DFT results

Compound, Space group, System, Functional, Result
Li4GeSe4, Fmm2, -, r2SCAN, E_form -1.03 eV atom⁻¹
Cr2SiB2, P63/mmc, no spin, r2SCAN, G 167 GPa; elastic modulus (E) 411 GPa
TlAu4I5, Cmm2, -, r2SCAN+rVV10, net magnetic moment μ 0.00 μB per atom
HfSnSe3, Pnma, -, HSE06, calculated bandgap 1.34 eV
Cu3PS4, P-43m, -, r2SCANh, calculated bandgap 0.71 eV
GdMg2N2, P-3m1, -, r2SCAN, E_form -0.92 eV atom⁻¹
NaLiS2O7, P1, -, r2SCAN, E_form -1.73 eV atom⁻¹
ThPb, Fm-3m, -, linear response in PBEsol, λ 0.10
Li4CuAlSe4, P-1, -, r2SCAN+rVV10, net magnetic moment μ 0.00 μB per atom
Tl4PbO3, P3m1, -, HSE06, calculated minimum direct band gap 1.17 eV; density 9.45 g/cm^3
double perovskite K2LiScF6, -, -, r2SCAN+rVV10, E_form -3.65 eV atom⁻¹
LiMn4AlAs4, I-42m, -, r2SCAN, E_form -0.49 eV atom⁻¹
MgOs2Si2, I4/mmm, -, r2SCAN, net magnetic moment μ 0.00 μB per atom
Li3BeF5, P4/nmm, -, r2SCAN, net magnetic moment μ 0.00 μB per atom
CaMg2Sb2, P-3m1, -, diffusion Monte Carlo on cohesion (with LDA's fixed nodes), DMC cohesive energy 2.86 eV atom⁻¹
CaAlH5, C2/c, -, PBE, density 1.44 g/cm^3; energy relative to competing phases 54 meV atom⁻¹; cohesion energy 2.62 eV atom⁻¹